Computed values

We ran DFT (r2SCAN) on LaMn₂Si₂ [Imma] and found that its Weiss temperature θ_W is -1920 K. As measured, LaMn2Si2 (I4/mmm) has a Curie-Weiss temperature of 310 K. When BaEuMgBi2 [Cmc21] is calculated with r2SCAN+U, the Weiss temperature θ_W is -2.2 K.